RPBE run on H2Se adsorbed on bare CoSi2(111), ending in a Si-Co-Si trilayer, coverage 0.91 per nm², intact (remark: at best metastable, as a reacted form is lower in r2SCAN+rVV10) finished: shortest bond from adsorbate Se to surface Co = 2.44 Å